Al4NP3 (R3m), Sb substituting for P (site 3 of 3), 1 in 12 by r2SCAN-L (remark: doubtful: it includes the strain energy of another functional's geometry) -> substitution energy 2.22 eV
Ba2AgO6I (R-3), Se substituting for I, 1 in 4 by r2SCAN+D3(BJ) -> substitution energy 0.50 eV
TaSi2C3 (Cm), Hf substituting for Ta (site 2 of 2), 1 in 6 by r2SCAN+SOC -> substitution energy -0.86 eV
Cs4O5At (I4, #79), N atom occupying an O lattice site (site 2 of 2), site fraction 1/15 by GGA-PBEsol -> substitution energy 4.41 eV
Y2Ni3ZnGe4 (P-4m2), Al substituting for Zn, 1 in 4 by r²SCAN -> substitution energy -0.27 eV
CuZnGaSe3 (Cm, #8), Cd atom occupying a Zn lattice site, site fraction 1/6 by GGA-PBEsol -> substitution energy 0.31 eV
magnesium boron nitride (Mg3BN3) (P6_3/mmc, #194), Au atom occupying a B lattice site, site fraction 1/6 by GGA-PBEsol -> substitution energy 4.99 eV
TiV8Mo3 (P3m1), Pb substituting for Mo (next to 3 Mo, 1 Ti and 12 V), 1 in 9 by HSE06 -> substitution energy 1.35 eV
NbSi3C4 (Pm, #6), N atom occupying a C lattice site (site 1 of 8), site fraction 1/16 by GGA-PBEsol -> substitution energy -1.89 eV
TaNb2Fe8Al (P3m1, #156), Co atom occupying a Fe lattice site (site 2 of 4), site fraction 1/24 by r²SCAN -> substitution energy -0.15 eV
FrSnTe3 (P-1), Bi substituting for Sn, 1 in 6 by GGA-PBEsol -> substitution energy 0.64 eV
CaLaSe2 (I41/amd), Br substituting for Se, 1 in 16 by r²SCAN -> substitution energy 1.31 eV
BaLaCuO4 (I4mm, #107), Cd atom occupying a Cu lattice site, site fraction 1/5 by AM05 (remark: doubtful: it includes the strain energy of another functional's geometry) -> substitution energy 0.28 eV
Sc3NO3 (P21/m), H substituting for O (site 3 of 3), 1 in 12 by r2SCAN+rVV10 -> substitution energy 5.77 eV
SrCa5S6 (C2/m), Se substituting for S (site 1 of 2), 1 in 18 by r²SCAN -> substitution energy 0.37 eV
Ga7P6As (Cm, #8), Te atom occupying a P lattice site (site 4 of 6), site fraction 1/12 by PET-MAD-S 1.6+D3(BJ) (machine-learned potential) -> substitution energy 0.69 eV
Ga4Al3As7 (Imm2, #44), P atom occupying an As lattice site (site 4 of 7), site fraction 1/14 by SOGGA (remark: doubtful: it includes the strain energy of another functional's geometry) -> substitution energy -0.13 eV
In4NP2As (P1, #1), Pb atom occupying an In lattice site (site 3 of 4), site fraction 1/16 by GGA-PBEsol -> substitution energy 0.82 eV
La2Ag3Cu2 (C2/m, #12), In atom occupying an Ag lattice site (11-fold site), site fraction 1/12 by r²SCAN -> substitution energy -0.40 eV
LaCr2Si2C (P4/mmm), Mo substituting for Cr, 1 in 8 by SevenNet-l3i5 (machine-learned potential) -> substitution energy -0.02 eV
L12 NbRu3, Ag atom occupying a Nb lattice site, site fraction 1/8 by SevenNet-0 (machine-learned potential) -> substitution energy 2.52 eV
ScCu4Al (F-43m, #216), Sn atom occupying an Al lattice site, site fraction 1/4 by GGA-PBEsol -> substitution energy 0.11 eV
hexagonal gallium(III) sulfide, Ge atom occupying a S lattice site (site 3 of 3), site fraction 1/18 by LDA (remark: doubtful: it includes the strain energy of another functional's geometry) -> substitution energy 2.00 eV
orthorhombic perovskite calcium titanate, vanadium atom occupying a Ti lattice site, site fraction 1/8 by r²SCAN -> substitution energy 2.25 eV
Sc3Ru2Ni (P4/mmm, #123), Fe atom occupying a Ni lattice site, site fraction 1/4 by WC (remark: doubtful: it includes the strain energy of another functional's geometry) -> substitution energy 1.38 eV
Nb3Ir (Pm-3n), Re substituting for Ir, 1 in 8 by r²SCAN (remark: doubtful) -> substitution energy 1.04 eV
HfPtSi (Pnma, #62), Cu atom occupying a Si lattice site, site fraction 1/8 by r2SCAN-L (remark: doubtful: it includes the strain energy of another functional's geometry) -> substitution energy 1.54 eV
Ca6Mg5Al (C2/m, #12), Sn atom occupying a Mg lattice site (site 1 of 3), site fraction 1/10 by LDA (remark: doubtful: it includes the strain energy of another functional's geometry) -> substitution energy -1.59 eV
PbB2Se4 (I422), Bi substituting for Se, 1 in 16 by GGA-PBEsol -> substitution energy 2.51 eV
Mg5CuO6 (C2/m, #12), Au atom occupying a Cu lattice site, site fraction 1/4 by r2SCAN+rVV10 -> substitution energy 3.09 eV
La2Cu2P3 (P-1, #2), C atom occupying a P lattice site (8-fold site), site fraction 1/12 by PET-OMAD-S (machine-learned potential) -> substitution energy 2.86 eV
delafossite silver indium oxide (R-3m, #166), Fe atom occupying an In lattice site, site fraction 1/7 by r²SCAN (remark: doubtful: the run may have ended in a false, metastable or unconverged electronic or spin state) -> substitution energy 2.01 eV